Simulation summary

Au4Sc2MgSr (space group R-3m), Hf atom occupying a Sc lattice site (HfSc), 1/8 substitution; PBEsol; density of states within about 0.4 eV of the Fermi level 0.611 states/eV per atom
2H-niobium(IV) selenide, N atom occupying a Se lattice site (NSe), 1/16 substitution; HSE06+D3(BJ) (remark: doubtful: the cells may differ in a second way, such as a distortion that only some of them made, so their differences needn't come from the stated change); density of states within about 0.4 eV of the Fermi level 0.505 states/eV per atom
Ni7Sc (space group P-6m2); SOGGA; density of states within about 0.4 eV of the Fermi level 1.346 states/eV per atom; spin polarisation near the Fermi level -39.31 %; largest spin moment on one atom 0.443 μB
ZnNi12Sb3 (space group P4/mmm); PBEsol; density of states within about 0.4 eV of the Fermi level 0.772 states/eV per atom; shear modulus (Hill average) 82.98 GPa; Young's modulus (Hill average) 218.0 GPa; elastic constant C11 289.3 GPa; elastic constant C12 140.2 GPa; elastic constant C13 158.3 GPa
RuV15 (space group Pm-3m); OFR2; density of states within about 0.4 eV of the Fermi level 1.483 states/eV per atom
ZrHfGe2As2 (space group P4mm), neutral vacant As site (VAs) (5-fold site), periodic cell with 24 atoms; TASK; density of states within about 0.4 eV of the Fermi level 0.316 states/eV per atom
zirconium ruthenium phosphide (space group P31m), neutral vacant Zr site (VZr), periodic cell with 27 atoms; r2SCAN; density of states within about 0.4 eV of the Fermi level 0.440 states/eV per atom
AlAg3La (space group I4mm), Sn atom occupying an Al lattice site (SnAl), 1/5 substitution; r2SCAN; density of states within about 0.4 eV of the Fermi level 0.602 states/eV per atom
π-phase Al9FeMg3Si5; AM05; density of states within about 0.4 eV of the Fermi level 0.253 states/eV per atom
NbMoSe2Te2 (space group P-6m2); SCAN; density of states within about 0.4 eV of the Fermi level 0.617 states/eV per atom
In2MnZr6 (space group P-62m); PBEsol; density of states within about 0.4 eV of the Fermi level 1.066 states/eV per atom
AlCu4Ag2 (space group R3m), Ni atom occupying a Cu lattice site (NiCu) (site 3 of 4), 25% Ni doping; LDA; density of states within about 0.4 eV of the Fermi level 0.530 states/eV per atom
Ti5In3 (space group Cmmm), Ga substituting for In (next to 4 In and 8 Ti), 1 in 12; r2SCAN; density of states within about 0.4 eV of the Fermi level 1.115 states/eV per atom
InCuPd6 (space group P4/mmm), Pt atom occupying a Pd lattice site (PtPd) (next to 2 Cu, 2 In and 8 Pd), 1/24 substitution; r²SCAN+rVV10; density of states within about 0.4 eV of the Fermi level 0.815 states/eV per atom
Cr2Ta (space group Fd-3m), Au atom occupying a Cr lattice site (AuCr), 1/16 substitution; r2SCAN; density of states within about 0.4 eV of the Fermi level 0.921 states/eV per atom
Ni7Sc3P4 (space group C2/m), neutral vacant Sc site (VSc) (16-fold site), periodic cell with 28 atoms; PBEsol; density of states within about 0.4 eV of the Fermi level 0.607 states/eV per atom